DFT results

Calculations on Zn4AuLa2Ge3 (P-4m2) with r2SCAN meta-GGA yield a reflectance (450 nm) of 54 %, a reflectance (550 nm) of 54 %, a reflectance (633 nm) of 55 % and a reflectance (650 nm) of 56 %.
Calculations on Al3Pd5La2 (Ibam) with r2SCAN meta-GGA yield a reflectance (450 nm) of 51 %, a reflectance (550 nm) of 53 %, a reflectance (633 nm) of 60 % and a reflectance (650 nm) of 60 %.
Calculations on Ga3ZnNi2La2 (Cmmm) with r2SCAN meta-GGA yield a reflectance (450 nm) of 48 %, a reflectance (550 nm) of 49 %, a reflectance (633 nm) of 51 % and a reflectance (650 nm) of 52 %.
Calculations on Al3CuNd (I4mm) with r2SCAN meta-GGA yield a reflectance (450 nm) of 58 %, a reflectance (550 nm) of 58 %, a reflectance (633 nm) of 57 % and a reflectance (650 nm) of 57 %.
Calculations on RhCoFe (I4mm) with r2SCAN meta-GGA yield a reflectance (450 nm) of 55 %, a reflectance (550 nm) of 58 %, a reflectance (633 nm) of 60 % and a reflectance (650 nm) of 60 %.
Calculations on RhSc6Sb2 (P-62m) with r2SCAN meta-GGA yield a reflectance (450 nm) of 39 %, a reflectance (550 nm) of 36 %, a reflectance (633 nm) of 41 % and a reflectance (650 nm) of 42 %.
Calculations on BiGaLa4N (Cmcm) with r2SCAN+rVV10 yield a reflectance (450 nm) of 40 %, a reflectance (550 nm) of 41 %, a reflectance (633 nm) of 42 % and a reflectance (650 nm) of 43 %.
With r2SCAN meta-GGA, we obtain for In4Rh5Mo (P4/mmm) a reflectance (450 nm) of 48 %, a reflectance (550 nm) of 54 %, a reflectance (633 nm) of 56 % and a reflectance (650 nm) of 57 %.
Calculations on IrRhTa (P6_3/mmc) with r2SCAN meta-GGA yield a reflectance (450 nm) of 54 %, a reflectance (550 nm) of 57 %, a reflectance (633 nm) of 52 % and a reflectance (650 nm) of 51 %.
Calculations on MgPdRh2O6 (Cmmm) with r2SCAN meta-GGA yield a reflectance (450 nm) of 33 %, a reflectance (550 nm) of 28 %, a reflectance (633 nm) of 24 % and a reflectance (650 nm) of 24 %.
Calculations on InAu2BaSe4 (I222) with r2SCAN+rVV10 yield a reflectance (450 nm) of 30 %, a reflectance (550 nm) of 29 %, a reflectance (633 nm) of 23 % and a reflectance (650 nm) of 22 %.
Calculations on AlAu5Sc4 (P4/mmm) with r2SCAN meta-GGA yield a reflectance (450 nm) of 37 %, a reflectance (550 nm) of 48 %, a reflectance (633 nm) of 59 % and a reflectance (650 nm) of 61 %.
Calculations on AuPdMo (I4mm) with r2SCAN meta-GGA yield a reflectance (450 nm) of 57 %, a reflectance (550 nm) of 55 %, a reflectance (633 nm) of 65 % and a reflectance (650 nm) of 66 %.
With r2SCAN meta-GGA, we obtain for Co2NbMg (Fm-3m) a reflectance (450 nm) of 57 %, a reflectance (550 nm) of 58 %, a reflectance (633 nm) of 56 % and a reflectance (650 nm) of 56 %.
Calculations on ordered In0.5Ga0.5S (I4/mcm) with r2SCAN meta-GGA yield a reflectance (450 nm) of 28 %, a reflectance (550 nm) of 26 %, a reflectance (633 nm) of 27 % and a reflectance (650 nm) of 28 %.
With r2SCAN meta-GGA, we obtain for Ti6O (P-31m) a reflectance (450 nm) of 56 %, a reflectance (550 nm) of 57 %, a reflectance (633 nm) of 56 % and a reflectance (650 nm) of 57 %.